| crystal | system | theory | remark | ⟨d(N–Ga)⟩ (defect N, 3 neighbors, 64-site cell, 1 k-point) [Å] |
|---|---|---|---|---|
| gallium monoarsenide (GaAs) | pair made of a Ga vacancy and a N substitutional on As (VGa–NAs), defect charge -1, point group C3v | RPBE at r2SCAN's lattice | the ground state's spin is unsure; the cell may be too small | 1.940 |